K2LiIrO6 in Fm-3m was studied in r²SCAN, where its theoretical band gap equals 0.29 eV.